First-principles data

r²SCAN+rVV10 run on hydroxylated h-La2O3(0001) with 10.0 OH nm⁻², surface O atom (bonded to 5 La; 3.2 Å below the adsorbate-free surface's top heavy atom) beside the adsorbed product of the step O-H* + O-Hf(C5H5)(NMe2)2* → (O)2Hf(C5H5)(NMe2)* + HNMe2 (earlier: HfCp(NMe2)3 binds at O-H and loses NMe2 as HNMe2), coverage 0.83 per nm² (remark: one of several forms of this termination; the surface is metastable, as it has a lower form; the product may have lower forms) finished: shortest bond length O-La = 2.46 Å, longest bond length O-La = 3.07 Å